Task: estimate the PBE result for GaScYN$_{3}$ in P3m1 (under biaxial strain of -0.75% in the (0001) plane).
Answer: calculated energy gap 0.78 eV

Task: estimate the PBEsol result for wurtzite magnesium sulphide in P6$_{3}$mc.
Answer: calculated energy gap 3.31 eV

Task: estimate the HSE06 result for tetragonal platinum monosulfide (under biaxial strain of -3% in the (001) plane).
Answer: calculated energy gap 1.43 eV
In the lab, PtS (tetragonal, B17, P42/mmc) shows a band gap of 0.64 eV (polycrystal, thermal gap, p-type).

Task: estimate the r2SCAN result for RbO$_{3}$Br in R3m (under biaxial strain of +0.5% in the (0001) plane).
Answer: calculated energy gap 4.29 eV

Task: estimate the GW (G₀W₀@PBEsol) result for zinc-blende aluminium arsenide in F$\bar{4}$3m.
Answer: calculated energy gap 1.98 eV
In experiments on it, the band gap is 2.17 eV (300 K, indirect).

Q: What does HSE06@PBE give for AgNCO in R3m?
A: The calculated energy gap is 3.37 eV.

Q: What does r2SCAN give for Ta$_{2}$W$_{3}$ in R$\bar{3}$m?
A: The calculated energy gap is 0.00 eV.

Q: What does HSE06@PBE give for CsCl (caesium chloride) in Fm$\bar{3}$m (fixed RbCl cell)?
A: The calculated energy gap is 6.26 eV.
As measured, unstrained CsCl (Pm-3m) has a band gap of 8.1 eV.

Q: What does HSE06@PBE give for zinc-blende beryllium sulphide in F$\bar{4}$3m?
A: The calculated energy gap is 4.07 eV.
Measurements on it find a band gap of 5.5 eV.

Task: estimate the PBEsol result for anti-NiAs-type niobium mononitride (under biaxial strain of -2% in the (0001) plane).
Answer: calculated energy gap 0.00 eV
Experiment gives unstrained NbN (phase not stated) a band gap of 0 eV (a metal, no gap).

Task: estimate the LDA result for TaSb$_{2}$ (tantalum diantimonide) in C2/m (fixed TaAs$_{2}$ cell).
Answer: calculated energy gap 0.00 eV

Q: What does HSE06 give for wurtzite zinc(II) sulfide?
A: The calculated energy gap is 3.54 eV.
In the lab, ZnS (P63mc) shows a band gap of 3.91 eV (2H, 2 K, gap at Gamma).

Q: What does GW (G₀W₀@PBEsol) give for 3C-gallium(III) phosphide (under biaxial strain of +0.75% in the (001) plane)?
A: The calculated energy gap is 1.92 eV.
Experimentally, unstrained GaP (F-43m) has a band gap of 2.35 eV.

Task: estimate the r2SCAN result for rock-salt hafnium monocarbide in Fm$\bar{3}$m (at 16 GPa).
Answer: calculated energy gap 0.00 eV

Task: estimate the HSE06 result for AlScN$_{2}$ in P3m1.
Answer: calculated energy gap 4.58 eV

Q: What does HSE06@PBE give for wurtzite aluminium nitride (under biaxial strain of +1% in the (0001) plane)?
A: The calculated energy gap is 5.31 eV.
As measured, unstrained AlN (wurtzite, P63mc) has a band gap of 6.2 eV (298 K).

Task: estimate the PBE result for pyrite-type ruthenium disulphide in Pa$\bar{3}$ (fixed CuS$_{2}$ cell).
Answer: calculated energy gap 0.58 eV
When unstrained RuS2 (Pa-3) is measured, the band gap is 1.3 eV (indirect).

Q: What does HSE06 give for ZnBeS$_{2}$ in P$\bar{4}$m2 (-3.6% uniaxial deformation along [001], cell otherwise fixed)?
A: The calculated energy gap is 4.01 eV.

Task: estimate the PW91 result for SiSn in P$\bar{6}$m2 (under biaxial strain of +1.5% in the (0001) plane).
Answer: calculated energy gap 0.00 eV

Task: estimate the LDA result for Cu$_{2}$TaTi in P4/mmm.
Answer: calculated energy gap 0.00 eV

Q: What does GLLB-SC give for antifluorite disodium sulfide (under biaxial strain of -2% in the (001) plane)?
A: The calculated energy gap is 5.76 eV.

Task: estimate the HSE06+D3(BJ) result for 2H-carborundum.
Answer: calculated energy gap 3.18 eV
In the lab, it shows a band gap of 3.2 eV (2H).

Task: estimate the rSCAN result for rhombohedral germanium monotelluride (under biaxial strain of -0.75% in the (0001) plane).
Answer: calculated energy gap 0.52 eV
Experimentally, unstrained GeTe (R3m) has an optical gap of 0.5 eV.

Q: What does GW (G₀W₀@PBEsol) give for marcasite-type RuAs2 in Pnnm?
A: The calculated energy gap is 0.79 eV.
Experiment gives it an optical gap of 0.8 eV (300 K, direct, approximate).

Task: estimate the GFN1-xTB (tight binding) result for SiGe in P$\bar{6}$m2 (under biaxial strain of +3.6% in the (0001) plane).
Answer: calculated energy gap 0.22 eV
Experiment gives Si0.5Ge0.5 (alloy, amorphous) an optical gap of 1.45 eV (film, hydrogenated a-Si,Ge:H, about 50 at.% Ge, glow discharge, Tauc plot).

Task: estimate the revPBE result for rock-salt barium monotelluride.
Answer: calculated energy gap 1.43 eV

Task: estimate the LAK result for ceria (cerium(IV) oxide) (+2% (001) biaxial strain, out-of-plane dimension fixed).
Answer: calculated energy gap 1.96 eV
In experiments on unstrained CeO2 (Fm-3m), the band gap is 3.2 eV (approximate value).

Task: estimate the r2SCAN result for Al$_{3}$Ru$_{4}$Si in Im$\bar{3}$m.
Answer: calculated energy gap 0.00 eV

Task: estimate the GW (G₀W₀@PBEsol) result for ScPtSb in F-43m (on the lattice of ScNiSb).
Answer: calculated energy gap 1.01 eV

Q: What does r2SCAN give for delta-AuSn in P63/mmc (-0.8% biaxial strain in the (11-20) plane)?
A: The calculated energy gap is 0.00 eV.
In experiments on unstrained AuSn (B8_1, P63/mmc), the band gap is 0 eV (a metal, no gap).

Q: What does PBEsol give for Cu$_{2}$Li in P6/mmm?
A: The calculated energy gap is 0.00 eV.

Task: estimate the HSE06@PBE result for rock-salt sodium bromide in Fm$\bar{3}$m (under biaxial strain of +1% in the (111) plane).
Answer: calculated energy gap 5.22 eV
Measurements on unstrained NaBr (NaCl structure, Fm-3m) find a band gap of 7.5 eV.